Simulation summary

HISS run on V_O defect in amorphous InGaZnO4 generated with a cooling rate of 270 K/ps (remark: a learned potential made the glass; not checked against measurements) finished: σEm,LR over samples, from the deepest site, q = +2 = 0.38 eV